Relaxed structures from a DFT study of these cases:
- an O vacancy with added H near the interface of monoclinic HfO2(001) on amorphous SiO2
- an O vacancy near the interface of monoclinic HfO2(001) on amorphous SiO2

They can include metastable forms and reference structures, such as a clean host or a free molecule. Learned potentials proposed many of the starting structures, and made any amorphous part.

A periodic cell (HHf50O177Si39, charge -1), relaxed in r2SCAN:
267
Lattice="11.4649 0 0 0.1224 11.5557 0 0 0 26.6217" pbc="T T T"
O 10.494 1.832 0.099
O 0.53 4.077 0.053
O 2.883 8.626 0.122
O 7.924 8.827 0.119
O 3.45 11.307 0.074
O 1.159 6.726 0.182
O 6.143 4.153 0.292
O 2.774 2.284 0.502
O 9.647 5.291 0.532
O 0.585 9.309 0.502
O 7.449 0.224 0.646
Hf 5.66 11.39 0.691
O 5.422 6.969 0.893
Hf 3.499 6.753 1.014
Hf 10 9.006 0.97
Hf 0.78 2.236 1.223
Hf 7.743 4.499 1.237
Hf 9.115 0.795 1.412
Hf 4.731 3.174 1.4
Hf 0.134 5.58 1.59
Hf 2.427 10.097 1.571
O 3.582 4.848 1.728
Hf 6.81 8.009 1.71
O 1.206 0.318 1.761
O 8.312 2.692 1.792
O 5.804 9.717 1.876
O 10.634 7.351 1.991
O 5.487 1.407 2.36
O 10.157 10.693 2.399
O 0.918 3.77 2.545
O 7.754 6.172 2.453
O 3.301 8.346 2.606
O 10.821 1.749 2.734
O 8.632 8.684 2.716
O 6.296 4.021 2.812
O 1.71 6.275 2.784
O 3.854 10.963 2.781
O 3.575 2.856 3.246
O 10.347 5.124 3.234
O 8.165 0.56 3.306
O 1.252 9.74 3.264
O 6.011 7.66 3.607
Hf 0.262 0.028 3.651
Hf 7.164 2.333 3.707
Hf 2.625 4.602 3.706
Hf 9.48 6.958 3.714
Hf 4.793 9.295 3.829
H 6.641 11.139 3.751
Hf 3.995 1.035 4.051
Hf 1.755 7.928 4.15
Hf 8.844 10.281 4.094
Hf 10.872 3.351 4.172
Hf 6.327 5.695 4.198
O 6.659 10.299 4.249
O 1.949 0.812 4.4
O 4.323 5.423 4.434
O 8.868 3.062 4.498
O 11.202 7.569 4.563
O 5.892 1.356 5.016
O 10.629 10.565 5.034
O 1.32 3.621 5.102
O 8.242 5.947 5.098
O 3.614 8.175 5.167
O 11.153 1.479 5.335
O 4.358 10.793 5.321
O 6.614 3.8 5.378
O 2.051 6.049 5.398
O 8.923 8.462 5.363
O 3.602 2.033 5.919
O 1.377 8.948 5.93
O 8.314 11.212 5.92
O 10.503 4.385 5.961
O 5.962 6.517 6.079
Hf 1.605 1.711 6.305
Hf 8.476 4.105 6.359
Hf 3.927 6.336 6.388
Hf 10.88 8.602 6.374
Hf 6.314 10.836 6.395
Hf 9.898 0.434 6.718
Hf 5.331 2.722 6.713
Hf 3.197 9.628 6.736
Hf 0.788 5.043 6.793
Hf 7.641 7.481 6.798
O 2.144 11.422 7.029
O 8.951 2.251 7.115
O 4.345 4.496 7.112
O 11.341 6.835 7.231
O 10.867 10.284 7.61
O 6.203 1.024 7.676
O 1.657 3.326 7.717
O 8.552 5.678 7.768
O 3.979 7.9 7.805
O 0.099 1.278 7.945
O 4.756 10.516 7.938
O 7.006 3.638 7.986
O 2.436 5.886 8.038
O 9.395 8.159 8.043
O 8.838 0.121 8.53
O 4.295 2.427 8.549
O 2.005 9.279 8.489
O 11.147 4.684 8.616
O 6.663 7.086 8.637
Hf 7.897 1.892 8.904
Hf 5.706 8.858 8.88
Hf 1.089 11.075 8.86
Hf 3.33 4.191 8.971
Hf 10.235 6.5 9.073
Hf 4.73 0.584 9.296
Hf 9.281 9.836 9.314
Hf 0.162 2.876 9.37
Hf 7.109 5.239 9.402
Hf 2.505 7.55 9.445
O 2.709 0.239 9.664
O 5.102 4.928 9.833
O 9.633 2.438 9.872
O 0.532 7.094 9.914
O 7.401 9.389 9.903
O 11.199 10.109 10.158
O 6.611 0.84 10.267
O 2.024 3.163 10.302
O 8.961 5.353 10.377
O 4.415 7.734 10.424
O 0.461 0.973 10.531
O 7.316 3.312 10.526
O 5.146 10.255 10.512
O 2.831 5.582 10.629
O 9.686 7.862 10.765
O 4.321 1.615 11.077
O 2.092 8.871 11.087
O 8.942 10.972 11.131
O 11.257 3.863 11.261
Hf 2.313 1.199 11.515
O 6.725 6.165 11.511
Hf 9.211 3.635 11.579
Hf 4.713 5.953 11.602
Hf 0.102 8.252 11.69
Hf 7.066 10.428 11.66
Hf 6.136 2.194 11.789
Hf 10.734 11.528 11.791
Hf 3.841 9.472 11.874
Hf 1.56 4.588 12.022
Hf 8.421 7.046 12.407
O 3.028 11.151 12.371
O 5.011 3.851 12.477
O 1.465 6.887 12.545
O 7.611 8.799 12.54
O 11.009 9.844 12.692
O 9.64 1.648 12.795
O 2.537 2.888 12.844
O 7.2 0.672 12.902
O 7.618 3.08 13.044
O 3.992 7.756 13.027
O 0.677 0.655 13.133
O 9.378 4.948 13.082
O 5.447 10.492 13.103
O 10.496 7.095 13.22
O 3.298 5.413 13.256
Si 3.999 3.1 13.528
O 4.771 1.592 13.62
Si 8.253 1.708 13.642
Si 2.709 6.897 13.577
O 0.498 4.797 13.665
Si 10.604 5.593 13.945
Si 5.016 0.041 14.243
O 1.579 9.812 14.26
O 8.082 6.873 14.401
Si 0.804 11.277 14.44
O 3.889 3.539 15.039
O 10.761 11.017 15.043
O 2.267 7.386 15.066
O 3.912 11.029 15.092
O 8.195 1.682 15.272
O 6.122 0.236 15.4
Si 1.578 8.782 15.524
O 10.415 5.377 15.551
O 8.923 9.112 15.571
O 1.49 0.398 15.704
Si 8.22 7.646 15.784
O 11.492 8.628 15.94
Si 10.326 9.77 15.993
Si 6.883 1.382 16.225
Si 2.868 11.108 16.301
O 5.987 2.735 16.433
O 6.758 7.825 16.435
Si 4.595 3.582 16.473
O 2.408 9.583 16.683
O 4.777 5.154 16.79
O 9.039 6.904 17.007
Si 10.261 5.856 17.081
O 3.51 2.96 17.489
O 10.235 10.328 17.496
O 3.379 0.302 17.576
O 0.161 6.572 17.584
O 7.209 0.784 17.696
O 4.559 7.712 17.669
Si 6.072 8.318 17.79
Si 4.201 6.146 17.935
O 6.312 9.906 17.858
O 2.623 5.975 18.134
O 10.02 4.69 18.232
Si 3.063 1.688 18.36
O 1.489 1.721 18.699
Si 7.03 11.084 18.703
Si 1.21 6.37 18.784
Si 10.063 10.582 19.064
O 6.639 7.718 19.204
O 4.976 5.669 19.272
O 8.464 10.682 19.368
O 10.735 0.374 19.455
O 1.357 7.724 19.637
O 3.974 1.739 19.679
Si 10.711 4.389 19.698
O 0.657 5.188 19.741
Si 0.377 1.474 19.854
O 10.755 9.38 19.912
O 5.947 11.39 19.863
O 11.008 2.839 20.002
Si 6.137 6.449 20.071
O 7.385 5.475 20.333
Si 0.739 8.926 20.494
O 1.82 10.145 20.45
Si 4.82 0.799 20.674
O 9.796 4.873 20.946
O 1.182 1.016 21.208
O 5.839 1.731 21.499
O 5.464 6.835 21.504
O 3.682 0.007 21.552
Si 8.327 5.026 21.568
Si 2.2 11.254 21.587
O 5.206 4.204 21.984
O 0.565 8.489 22.05
O 7.739 3.606 22.152
Si 6.236 3.013 22.375
Si 5.026 5.705 22.581
O 8.299 6.197 22.711
O 1.725 10.619 23.024
O 3.541 5.852 23.133
Si 0.761 9.337 23.415
O 6.052 2.477 23.899
O 6.005 5.807 23.865
Si 7.388 6.593 24.012
O 10.787 9.81 23.954
O 10.118 0.695 24.327
O 7.098 8.154 24.269
O 11.25 2.975 24.411
O 1.705 4.7 24.375
O 8.284 10.387 24.495
O 3.528 1.427 24.583
Si 3.219 5.189 24.591
O 1.363 8.412 24.595
O 10.693 5.485 24.754
Si 9.808 10.757 24.806
Si 4.802 2.429 24.907
O 4.132 3.887 24.926
Si 0.329 4.354 25.068
Si 11.092 1.601 25.203
O 8.133 6.007 25.331
Si 7.268 9.405 25.306
O 1.123 1.041 25.647
O 3.471 6.223 25.746
O 5.937 10.199 25.704
Si 9.681 6.204 25.786
Si 2.753 1.078 25.971
O 10.122 7.721 25.988
Si 1.39 8.216 26.198
O 5.217 1.821 26.37
O 9.971 10.76 26.422

A periodic cell (HHf50O177Si39, charge -1), relaxed in r2SCAN:
267
Lattice="11.4649 0 0 0.1224 11.5557 0 0 0 26.6217" pbc="T T T"
O 10.499 1.832 0.098
O 0.526 4.081 0.053
O 2.876 8.639 0.097
O 7.929 8.83 0.126
O 3.447 11.313 0.074
O 1.157 6.731 0.189
O 6.145 4.168 0.29
O 2.772 2.293 0.494
O 9.642 5.304 0.532
O 0.581 9.312 0.513
O 7.437 0.219 0.677
O 5.448 6.986 0.82
Hf 5.648 11.387 0.75
Hf 3.531 6.785 0.99
Hf 9.993 9.02 0.985
Hf 0.782 2.233 1.225
Hf 7.747 4.501 1.239
Hf 9.116 0.797 1.408
Hf 4.725 3.197 1.388
Hf 0.131 5.586 1.588
Hf 2.43 10.098 1.565
O 3.597 4.89 1.739
Hf 6.815 7.995 1.711
O 1.196 0.315 1.763
O 8.308 2.698 1.78
O 5.831 9.7 1.904
O 10.63 7.358 2
O 5.487 1.454 2.358
O 10.133 10.693 2.389
O 0.913 3.776 2.541
O 7.753 6.165 2.473
O 3.304 8.362 2.579
O 10.816 1.754 2.732
O 8.62 8.674 2.731
O 3.893 10.978 2.739
O 6.294 4.029 2.816
O 1.693 6.278 2.8
O 3.547 2.864 3.219
O 10.339 5.124 3.236
O 8.206 0.606 3.314
O 1.25 9.745 3.266
Hf 0.216 0.012 3.649
O 5.94 7.6 3.568
Hf 7.14 2.303 3.693
Hf 2.62 4.611 3.7
Hf 9.48 6.97 3.718
Hf 4.861 9.339 3.856
Hf 3.989 1.046 4.024
Hf 1.757 7.939 4.12
Hf 8.685 10.319 4.098
Hf 10.859 3.352 4.157
Hf 6.332 5.68 4.195
O 1.925 0.815 4.381
O 6.673 10.175 4.35
O 8.853 3.066 4.495
O 4.327 5.396 4.465
O 11.213 7.554 4.566
O 5.867 1.361 5.022
O 10.575 10.549 5.04
O 1.304 3.624 5.097
O 8.237 5.92 5.113
O 3.575 8.186 5.135
O 11.14 1.468 5.332
O 4.262 10.857 5.299
O 6.603 3.792 5.389
O 2.053 6.045 5.409
O 8.927 8.399 5.387
O 3.584 2.068 5.895
O 1.371 8.969 5.926
O 10.498 4.373 5.968
H 5.491 9.06 6.009
O 8.295 11.222 5.963
O 5.971 6.554 6.093
Hf 1.601 1.712 6.275
Hf 8.477 4.061 6.345
Hf 10.868 8.611 6.341
Hf 6.265 10.79 6.29
Hf 3.927 6.331 6.377
Hf 9.9 0.403 6.699
Hf 5.326 2.702 6.701
Hf 3.192 9.626 6.711
Hf 0.78 5.043 6.78
Hf 7.696 7.374 6.815
O 2.165 11.426 7.036
O 8.956 2.222 7.111
O 4.361 4.503 7.132
O 11.323 6.839 7.233
O 10.882 10.262 7.638
O 6.197 0.999 7.658
O 1.652 3.332 7.71
O 8.568 5.649 7.78
O 4.014 7.905 7.781
O 0.109 1.268 7.941
O 4.834 10.448 7.935
O 7.014 3.613 7.99
O 2.44 5.892 8.04
O 9.366 8.171 8.04
O 8.855 0.089 8.537
O 4.278 2.401 8.538
O 2.038 9.278 8.488
O 11.152 4.686 8.627
O 6.689 7.042 8.694
Hf 1.108 11.079 8.849
Hf 7.903 1.855 8.884
Hf 3.328 4.18 8.96
Hf 5.69 8.783 8.959
Hf 10.242 6.497 9.064
Hf 4.729 0.567 9.269
Hf 9.37 9.825 9.331
Hf 0.165 2.866 9.357
Hf 7.11 5.191 9.422
Hf 2.506 7.54 9.434
O 2.726 0.213 9.665
O 7.397 9.512 9.748
O 5.101 4.882 9.85
O 9.635 2.429 9.86
O 0.537 7.091 9.912
O 11.256 10.098 10.188
O 6.605 0.816 10.255
O 2.027 3.144 10.298
O 8.966 5.365 10.411
O 4.424 7.703 10.407
O 0.472 0.964 10.53
O 7.331 3.279 10.529
O 5.142 10.222 10.527
O 2.83 5.566 10.632
O 9.692 7.889 10.738
O 4.331 1.597 11.064
O 2.112 8.841 11.097
O 8.971 10.934 11.14
O 11.26 3.844 11.261
Hf 2.326 1.184 11.506
O 6.717 6.102 11.524
Hf 9.221 3.61 11.58
Hf 4.71 5.906 11.617
Hf 7.066 10.436 11.614
Hf 0.119 8.241 11.693
Hf 6.139 2.176 11.784
Hf 10.758 11.514 11.808
Hf 3.849 9.454 11.897
Hf 1.562 4.564 12.02
Hf 8.425 7.006 12.364
O 7.543 8.737 12.389
O 3.042 11.138 12.375
O 5.011 3.827 12.488
O 1.468 6.87 12.558
O 11.02 9.825 12.707
O 9.646 1.632 12.793
O 2.541 2.863 12.838
O 7.212 0.649 12.885
O 7.615 3.056 13.044
O 4.005 7.716 13.021
O 0.697 0.646 13.133
O 9.371 4.913 13.096
O 5.47 10.473 13.101
O 10.495 7.059 13.178
O 3.294 5.383 13.268
Si 3.998 3.068 13.533
O 4.776 1.565 13.614
Si 8.257 1.688 13.639
Si 2.715 6.873 13.584
O 0.498 4.772 13.661
Si 10.605 5.57 13.935
Si 5.031 0.017 14.243
O 1.601 9.807 14.263
O 8.086 6.906 14.361
Si 0.834 11.277 14.446
O 3.876 3.493 15.046
O 10.79 11.027 15.048
O 2.282 7.381 15.07
O 3.937 10.991 15.098
O 8.205 1.663 15.268
O 6.137 0.227 15.396
O 10.424 5.381 15.543
Si 1.59 8.777 15.527
O 8.937 9.129 15.537
O 1.529 0.401 15.698
Si 8.229 7.664 15.754
O 11.5 8.627 15.927
Si 10.338 9.775 15.984
Si 6.891 1.375 16.225
Si 2.893 11.098 16.306
O 5.997 2.73 16.421
O 6.77 7.842 16.411
Si 4.6 3.571 16.471
O 2.411 9.58 16.691
O 4.771 5.15 16.758
O 9.05 6.922 16.976
Si 10.268 5.868 17.072
O 3.53 2.96 17.508
O 10.231 10.323 17.488
O 3.405 0.302 17.574
O 0.17 6.58 17.575
O 4.572 7.705 17.647
O 7.208 0.781 17.698
Si 6.084 8.314 17.776
Si 4.209 6.14 17.915
O 6.314 9.903 17.859
O 2.631 5.978 18.126
O 10.018 4.709 18.227
Si 3.076 1.681 18.366
O 1.499 1.708 18.689
Si 7.031 11.081 18.708
Si 1.218 6.374 18.778
Si 10.066 10.581 19.058
O 4.994 5.652 19.241
O 6.65 7.703 19.184
O 10.738 0.375 19.443
O 8.468 10.68 19.365
O 1.365 7.727 19.632
O 3.976 1.731 19.691
Si 10.712 4.395 19.692
O 0.66 5.192 19.731
Si 0.381 1.474 19.844
O 10.762 9.378 19.901
O 5.949 11.385 19.868
O 11.014 2.842 19.979
Si 6.144 6.437 20.055
O 7.392 5.468 20.327
O 1.823 10.147 20.448
Si 0.743 8.927 20.491
Si 4.825 0.794 20.687
O 9.8 4.873 20.944
O 1.183 1.019 21.2
O 5.846 1.726 21.508
O 5.455 6.826 21.479
O 3.682 0.004 21.561
Si 8.331 5.03 21.57
Si 2.197 11.255 21.59
O 5.215 4.201 21.979
O 0.562 8.489 22.044
O 7.746 3.61 22.156
Si 6.244 3.012 22.381
Si 5.026 5.704 22.57
O 8.294 6.21 22.702
O 1.708 10.622 23.021
O 3.539 5.841 23.119
Si 0.741 9.34 23.412
O 6.058 2.482 23.905
O 6.004 5.823 23.852
O 10.761 9.813 23.933
Si 7.386 6.612 24.009
O 10.116 0.698 24.324
O 7.09 8.169 24.276
O 11.247 2.977 24.41
O 1.703 4.696 24.368
O 8.264 10.404 24.506
O 3.534 1.43 24.579
Si 3.216 5.186 24.582
O 1.335 8.417 24.595
O 10.694 5.49 24.754
Si 9.794 10.761 24.802
Si 4.807 2.43 24.914
O 4.135 3.89 24.927
Si 0.327 4.356 25.068
Si 11.093 1.601 25.201
O 8.137 6.021 25.32
Si 7.256 9.418 25.325
O 1.126 1.041 25.639
O 3.459 6.231 25.728
O 5.928 10.203 25.746
Si 9.684 6.217 25.784
Si 2.756 1.082 25.966
O 10.131 7.731 25.992
Si 1.375 8.221 26.199
O 5.215 1.827 26.377
O 9.969 10.762 26.415

A periodic cell (HHf50O177Si39, charge -1), relaxed in r2SCAN:
267
Lattice="11.4649 0 0 0.1224 11.5557 0 0 0 26.6217" pbc="T T T"
O 0.526 4.076 0.041
O 10.492 1.825 0.092
O 2.872 8.638 0.081
O 7.943 8.843 0.124
O 3.45 11.316 0.077
O 1.155 6.73 0.182
O 6.144 4.169 0.283
O 2.768 2.294 0.489
O 9.654 5.293 0.53
O 0.583 9.314 0.5
O 7.443 0.254 0.618
O 5.444 7.05 0.742
Hf 5.666 11.407 0.738
Hf 3.542 6.788 0.969
Hf 9.995 9.023 0.984
Hf 0.776 2.23 1.217
Hf 7.754 4.491 1.225
Hf 9.111 0.789 1.403
Hf 4.727 3.193 1.385
Hf 2.417 10.096 1.549
Hf 0.136 5.584 1.58
O 3.62 4.898 1.741
Hf 6.827 7.984 1.692
O 1.196 0.315 1.756
O 8.311 2.69 1.786
O 5.917 9.75 1.945
O 10.635 7.357 1.989
O 5.479 1.444 2.348
O 7.749 6.165 2.437
O 10.126 10.693 2.379
O 0.915 3.771 2.531
O 3.304 8.364 2.559
O 10.812 1.748 2.727
O 8.623 8.667 2.736
O 3.89 10.966 2.745
O 6.293 4.018 2.803
O 1.696 6.274 2.796
O 3.546 2.848 3.217
O 10.335 5.123 3.219
O 1.246 9.737 3.249
O 8.132 0.558 3.291
O 5.883 7.565 3.49
Hf 0.216 0.005 3.642
Hf 7.139 2.303 3.693
Hf 2.624 4.609 3.693
Hf 9.498 6.974 3.714
Hf 4.865 9.352 3.788
Hf 3.992 1.041 4.04
Hf 10.863 3.36 4.148
Hf 1.779 7.936 4.12
Hf 8.661 10.304 4.12
Hf 6.319 5.681 4.168
O 1.939 0.783 4.39
O 8.859 3.052 4.488
O 4.322 5.374 4.47
O 6.687 9.952 4.548
O 11.228 7.551 4.555
O 5.857 1.372 5.013
O 10.556 10.569 5.018
O 1.313 3.636 5.09
O 8.223 5.944 5.08
O 3.648 8.211 5.139
O 11.154 1.489 5.318
O 4.374 10.752 5.321
O 6.609 3.802 5.376
O 2.063 6.072 5.403
O 8.962 8.41 5.396
O 3.584 2.048 5.899
O 10.501 4.405 5.938
O 1.364 8.97 5.889
O 5.959 6.581 6.038
O 8.294 11.26 5.969
Hf 1.597 1.72 6.278
Hf 8.478 4.097 6.326
Hf 10.874 8.612 6.345
Hf 3.926 6.342 6.374
Hf 6.321 10.817 6.44
Hf 9.909 0.453 6.681
Hf 5.321 2.723 6.697
Hf 3.155 9.633 6.708
Hf 0.785 5.055 6.778
Hf 7.665 7.419 6.782
O 2.105 11.424 7.01
O 8.976 2.279 7.114
O 4.369 4.52 7.129
O 11.329 6.849 7.234
O 10.847 10.292 7.601
O 6.228 1.063 7.659
O 1.66 3.341 7.705
O 8.554 5.695 7.739
O 3.959 7.917 7.792
O 0.106 1.293 7.938
O 4.621 10.55 7.913
O 7.015 3.659 7.972
O 2.435 5.89 8.038
O 9.372 8.182 8.071
O 8.881 0.176 8.522
O 4.301 2.413 8.54
O 1.966 9.266 8.472
O 11.147 4.688 8.604
O 6.645 7.075 8.623
Hf 5.664 8.874 8.781
Hf 1.115 11.09 8.847
Hf 7.904 1.921 8.887
Hf 3.339 4.18 8.96
Hf 10.241 6.498 9.069
Hf 9.336 9.91 9.245
Hf 4.796 0.542 9.273
Hf 0.169 2.88 9.357
Hf 7.107 5.232 9.377
Hf 2.492 7.549 9.436
O 2.735 0.206 9.671
O 5.109 4.928 9.844
O 9.644 2.435 9.888
O 0.521 7.098 9.925
O 7.471 9.097 9.985
O 11.19 10.121 10.129
O 6.658 0.853 10.272
O 2.026 3.154 10.294
O 8.962 5.315 10.328
O 4.388 7.739 10.418
H 7.744 8.244 10.353
O 0.475 0.969 10.521
O 7.313 3.326 10.517
O 5.236 10.232 10.513
O 2.831 5.574 10.626
O 9.673 7.786 10.827
O 4.345 1.608 11.06
O 2.079 8.88 11.087
O 8.922 10.942 11.072
O 11.264 3.881 11.256
Hf 2.341 1.188 11.491
O 6.747 6.211 11.531
Hf 9.216 3.647 11.557
Hf 4.721 5.964 11.588
Hf 0.094 8.231 11.71
Hf 7.062 10.445 11.708
Hf 6.142 2.197 11.776
Hf 3.843 9.467 11.846
Hf 10.727 11.535 11.766
Hf 1.569 4.58 12.016
O 3.058 11.151 12.373
O 5.025 3.859 12.474
O 1.465 6.879 12.544
Hf 8.433 7.024 12.521
O 7.637 8.815 12.569
O 10.982 9.846 12.662
O 9.649 1.63 12.79
O 2.554 2.885 12.83
O 7.219 0.66 12.905
O 7.64 3.076 13.031
O 3.981 7.788 13.033
O 0.676 0.63 13.109
O 9.392 4.972 13.076
O 5.459 10.497 13.116
O 3.317 5.429 13.248
O 10.514 7.107 13.306
Si 4.011 3.107 13.52
O 4.789 1.601 13.612
Si 8.268 1.707 13.64
Si 2.711 6.905 13.575
O 0.514 4.786 13.676
Si 10.625 5.578 13.972
Si 5.012 0.053 14.247
O 1.559 9.795 14.249
Si 0.792 11.264 14.423
O 8.072 6.863 14.48
O 3.888 3.539 15.033
O 10.747 11.004 15.021
O 2.258 7.381 15.066
O 3.899 11.055 15.086
O 8.197 1.688 15.269
O 6.119 0.247 15.403
Si 1.576 8.781 15.527
O 10.401 5.332 15.57
O 8.925 9.11 15.619
O 1.468 0.387 15.693
Si 8.238 7.644 15.859
O 11.497 8.641 15.975
Si 10.331 9.783 16.011
Si 6.883 1.396 16.223
Si 2.856 11.119 16.296
O 5.991 2.751 16.423
Si 4.595 3.593 16.468
O 6.778 7.807 16.506
O 2.421 9.586 16.67
O 4.773 5.167 16.779
Si 10.289 5.828 17.101
O 9.085 6.902 17.053
O 3.518 2.968 17.491
O 10.251 10.384 17.496
O 3.358 0.316 17.572
O 0.213 6.523 17.558
O 7.205 0.803 17.696
O 4.561 7.723 17.697
Si 6.069 8.339 17.833
Si 4.226 6.148 17.949
O 6.31 9.927 17.857
O 2.657 5.96 18.185
O 10.038 4.686 18.269
Si 3.059 1.701 18.364
O 1.487 1.746 18.71
Si 7.031 11.104 18.705
Si 1.231 6.369 18.794
Si 10.068 10.615 19.068
O 5.038 5.664 19.26
O 6.633 7.766 19.256
O 8.467 10.702 19.363
O 10.733 0.405 19.476
O 1.352 7.751 19.604
O 3.972 1.741 19.682
Si 10.726 4.406 19.742
O 0.666 5.216 19.776
Si 0.386 1.493 19.876
O 10.758 9.403 19.902
O 5.947 11.4 19.866
O 11.029 2.86 20.052
Si 6.157 6.469 20.094
O 7.417 5.514 20.357
O 1.826 10.158 20.446
Si 0.741 8.942 20.481
Si 4.822 0.807 20.681
O 9.812 4.894 20.987
O 1.197 1.025 21.22
O 5.845 1.741 21.498
O 5.454 6.841 21.514
O 3.689 0.01 21.56
Si 8.338 5.046 21.6
Si 2.205 11.255 21.595
O 5.217 4.211 21.981
O 0.563 8.49 22.03
O 7.746 3.619 22.161
Si 6.244 3.02 22.379
Si 5.021 5.706 22.587
O 8.294 6.209 22.747
O 1.718 10.612 23.022
O 3.527 5.838 23.115
Si 0.741 9.334 23.402
O 6.053 2.482 23.9
O 5.991 5.814 23.877
O 10.76 9.808 23.922
Si 7.371 6.605 24.042
O 10.114 0.69 24.315
O 1.683 4.691 24.348
O 7.077 8.163 24.292
O 11.233 2.97 24.404
O 8.261 10.398 24.496
O 3.531 1.419 24.575
Si 3.195 5.175 24.57
O 1.329 8.404 24.583
O 10.675 5.481 24.747
Si 9.792 10.754 24.793
Si 4.8 2.426 24.904
O 4.117 3.881 24.912
Si 0.312 4.35 25.059
Si 11.086 1.593 25.196
Si 7.255 9.419 25.326
O 8.121 6.02 25.359
O 1.122 1.041 25.638
O 3.439 6.213 25.721
Si 9.681 6.214 25.788
O 5.925 10.196 25.753
Si 2.753 1.081 25.965
O 10.131 7.726 25.988
Si 1.371 8.216 26.187
O 5.211 1.831 26.369
O 9.97 10.757 26.404
